According to r2SCAN+rVV10, C10H16ClN [P2_1] has an energy above the convex hull of 108 meV atom⁻¹, an E_coh per atom of 4.49 eV atom⁻¹ and a ρ_calc of 1.15 g/cc.
At the DFT-r2SCAN level, Ti6Mo5Ni [Cmmm] shows a first-neighbor distance r(Ti–Mo) of 2.67 Å and a first-neighbor distance r(Ti–Ni) of 2.68 Å.
According to DFT-r2SCAN, Y2CdGe2 [P4/mbm] has a ΔEf of -0.82 eV atom⁻¹.
At the r2SCAN+rVV10 shifted to the HSE06 gap level, Tl4Nd3BiS8 [R-3m] shows a refractive index at 589 nm (E ⊥ c) of 3.09 and a refractive index for 589 nm light polarised parallel to the c-axis of 3.11.
At the r2SCAN+rVV10 level, CaMn2Sb2 [P-3m1] shows an average atomic basin volume of calcium from Bader analysis of 14.9 Å^3, an average atomic basin volume of manganese from Bader analysis of 16.7 Å^3 and an average atomic basin volume of antimony from Bader analysis of 40.7 Å^3.
According to r2SCAN+rVV10, Tl3Bi3USe8 [R-3m] has a magnetization M of 0.00 Bohr magnetons per atom.
At the DFT-r2SCAN level, thenardite (Na2SO4) shows an electron effective mass along [010] of 0.53 m₀, a me* along a of 0.53 m₀ and an electron m* (∥ c) of 0.54 m₀.
According to DFT-r2SCAN, Sc2S3 [P-1] has a second-order elastic constant C44 of 39.2 GPa, a second-order elastic constant C55 of 39.2 GPa, a second-order elastic constant C66 of 46.0 GPa, a second-order elastic constant C14 of 0.9 GPa, a second-order elastic constant C15 of -3.1 GPa and a second-order elastic constant C16 of 1.6 GPa.
At the DFT-r2SCAN level, Ti4FeRu3 [Pmmm] shows a largest spin magnetic moment in an atom-centered sphere of 1.07 μ_B.
At the DFT-r2SCAN level, Ca2MgP2 [Cmc2_1] shows a me* (DOS) of 0.56 m₀, a NC (300 K) of 1.1e+19 per cm³, an energy difference between the first and second conduction bands of 0.94 eV, a hole eff. mass of 1.0 m₀, a hole density-of-states effective mass of 1.7 m₀ and a Nv at 300 K of 5.8e+19 per cm³.
At the DFT-r2SCAN level, Ca4FeN4 [Ibca] shows a Bader partial charge averaged over Ca sites of 1.44 e, a Bader partial charge averaged over Fe sites of 0.93 e and a Bader partial charge averaged over N sites of -1.67 e.
At the DFT-r2SCAN level, Li6CdTl5 [Immm] shows an Im ε_inter at ħω = 0.5 eV of 80, an Im ε_inter at ħω = 0.75 eV of 46, an Im ε_inter at ħω = 1 eV of 46, an Im ε_inter at ħω = 1.25 eV of 32, an Im ε_inter at ħω = 1.5 eV of 17 and an Im ε_inter at ħω = 2 eV of 6.4.
According to DFT-r2SCAN, BaMg3Zn [P6_3/mmc] has a resistivity–mean free path product along the worst axis of 19.3 ×10⁻¹⁶ Ω m².
At the r2SCAN+rVV10 level, Na4Ac3PuS8 [R-3m] shows an energy above the convex hull of 16 meV atom⁻¹, an E_coh per atom of 4.82 eV atom⁻¹, a ρ_calc of 5.07 g/cc and a DFT+SOC formation energy of -2.039 eV atom⁻¹.
According to r2SCAN+U, Mg2Nb2MoO8 [C2/c] has an average atomic basin volume of magnesium from Bader analysis of 4.8 Å^3, an average atomic basin volume of niobium from Bader analysis of 9.7 Å^3, an average atomic basin volume of molybdenum from Bader analysis of 12.3 Å^3 and an average atomic basin volume of oxygen from Bader analysis of 13.4 Å^3.
At the DFT-r2SCAN level, ScAgAl [P6_3/mmc] shows a Vzz(Al) of 3.76 ×10²¹ V/m², an asymmetry parameter of the electric field gradient at Al of 0.00, an unsigned quadrupole coupling constant (QCC) of Al of 13.3 MHz and a highest pure quadrupole resonance frequency of aluminum of 4.00 MHz.
At the r2SCAN+U level, TlCdVF6 [Imma] shows an unsigned quadrupole coupling constant (QCC) of V of 9.43 MHz and a highest pure quadrupole resonance frequency of vanadium of 2.02 MHz.
At the r2SCAN+U+rVV10 level, RbMoH2Cl8 [P-1] shows an in-plane conduction-band effective mass of 3.0 m₀, a me* (DOS) of 2.6 m₀, a NC (300 K) of 1.1e+20 per cm³, a separation between the lowest conduction band and the next one of the same spin of 0.11 eV, an energy distance to the bottom of the conduction band of opposite spin of 0.79 eV and a hole eff. mass of 6.7 m₀.
At the DFT-r2SCAN level, CaZrAs [P4/nmm] shows a n(Zr 4d) per atom summed over filled states of 3.3, a centroid of the occupied Zr 4d PDOS (EF = 0) of -1.51 eV, a n(As 4s) per atom summed over filled states of 1.7, a centroid of the occupied As 4s PDOS (EF = 0) of -11.24 eV, a n(As 4p) per atom summed over filled states of 4.4 and a centroid of the occupied As 4p PDOS (EF = 0) of -3.29 eV.
At the DFT-r2SCAN level, Zr4C2PS [P-6m2] shows a shear modulus of elasticity of 124 GPa, a modulus of elasticity of 302 GPa, a Poisson's ratio (μ) of 0.21, a ρ_calc of 5.99 g/cc, a B of 176 GPa and a universal anisotropy index A^U of 0.08.
According to DFT-r2SCAN, HfZr2NbN4 [P2/m] has a first-neighbor distance r(Hf–N) of 2.23 Å, a first-neighbor distance r(Zr–N) of 2.25 Å and a first-neighbor distance r(Nb–N) of 2.26 Å.
According to DFT-r2SCAN, Au8Zn3In2 [Cmmm] has an absorption cross section per unit volume of a small sphere in water from 400 to 700 nm of 18 μm²/μm³ and an absorption cross section per unit volume of a small sphere in water from 700 to 1350 nm of 1.7 μm²/μm³.
According to DFT-r2SCAN, UAl [Pmma] has a CIELAB lightness L* of 84, an a* coordinate in CIELAB color space of 0.00, a CIELAB b* (+ yellow, − blue) of -1 and a C* of 1.
According to DFT-r2SCAN, ordered AgGa0.5Al0.5 [Pmm2] has an Im ε_inter at ħω = 3 eV of 14 and an Im ε_inter at ħω = 5 eV of 3.3.